Computed values

DFT (r2SCAN) predicts that As at infinite dilution in A15 V3Ge [Pm-3n] (remark: it replaces Ge; with a chemical potential of -1.46 eV for the replaced atom) has a solution energy E_sol (elemental solute reference) of -2.06 eV. DFT (r2SCAN) gives La at infinite dilution in body-centered cubic Nb (remark: it replaces Nb) a solution energy E_sol (elemental solute reference) of 1.87 eV, a dissolution enthalpy under solute-saturated conditions of 1.87 eV, a volume difference relative to the pure host of 8.6 Å³ per solute atom and a binding energy Eb of the most strongly bound adjacent solute–vacancy pair of 1.53 eV. r²SCAN+rVV10 predicts that Ni at infinite dilution in 1T-VS2 (remark: it replaces V; with a chemical potential of -3.08 eV for the replaced atom) has a solution energy E_sol (elemental solute reference) of -0.72 eV. DFT (r2SCAN) predicts that a dilute Sn solute in Ca5Zn3 [I4/mcm] (remark: it replaces Zn; with a chemical potential of -0.51 eV for the replaced atom) has a solution energy E_sol (elemental solute reference) of -2.25 eV. DFT (r2SCAN) gives Cu at infinite dilution in tetragonal Fe4ZrP2 [P4_2/mnm] (remark: it replaces Fe; with a chemical potential of -0.03 eV for the replaced atom) a solution energy E_sol (elemental solute reference) of 0.39 eV. DFT (r2SCAN) gives In at infinite dilution in full-Heusler FeCo2Ge (remark: it replaces Ge; with a chemical potential of -0.39 eV for the replaced atom) a solution energy E_sol (elemental solute reference) of 0.48 eV. DFT (r2SCAN) gives a dilute Mo solute in Cu3AsSe4 [I-42m] (remark: it replaces As; with a chemical potential of -0.28 eV for the replaced atom) a solution energy E_sol (elemental solute reference) of -0.84 eV. DFT (r2SCAN) gives a dilute Ir solute in TaNiB2 [Pnma] (remark: it replaces Ni; with a chemical potential of -0.46 eV for the replaced atom) a solution energy E_sol (elemental solute reference) of 0.45 eV. DFT (r2SCAN) predicts that Sn at infinite dilution in orthorhombic NiSi [Pmmn] (remark: it replaces Si; with a chemical potential of -0.16 eV for the replaced atom) has a solution energy E_sol (elemental solute reference) of 1.73 eV. DFT (r2SCAN) gives Ta at infinite dilution in AlB2-type YSi2 (remark: it replaces Si; with a chemical potential of 0.0 eV for the replaced atom) a solution energy E_sol (elemental solute reference) of 1.00 eV. DFT (r2SCAN) gives Au at infinite dilution in hcp Al [P6_3/mmc] (remark: it replaces Al) a solution energy E_sol (elemental solute reference) of -0.32 eV, a volume difference relative to the pure host of 0.3 Å³ per solute atom and a binding energy Eb of the most strongly bound adjacent solute–vacancy pair of 0.24 eV. DFT (r2SCAN) predicts that Zr at infinite dilution in hexagonal Mn6HfGe6 [P6/mmm] (remark: it replaces Hf; with a chemical potential of -1.59 eV for the replaced atom) has a solution energy E_sol (elemental solute reference) of -1.91 eV. r²SCAN+rVV10 gives a dilute Cu solute in PrAs [Fm-3m] (remark: it replaces As; with a chemical potential of -3.55 eV for the replaced atom) a solution energy E_sol (elemental solute reference) of 0.15 eV. DFT (r2SCAN) gives Au at infinite dilution in florenskyite (FeTiP) (remark: it replaces P; with a chemical potential of -2.33 eV for the replaced atom) a solution energy E_sol (elemental solute reference) of 1.18 eV. DFT (r2SCAN) gives Sb at infinite dilution in beta-V2N [P-31m] (remark: it replaces V; with a chemical potential of -0.57 eV for the replaced atom) a solution energy E_sol (elemental solute reference) of 4.55 eV. DFT (r2SCAN) predicts that W at infinite dilution in body-centered tetragonal In (remark: it replaces In) has a solution energy E_sol (elemental solute reference) of 3.03 eV, a dissolution enthalpy under solute-saturated conditions of 3.03 eV and a volume difference relative to the pure host of -26.2 Å³ per solute atom.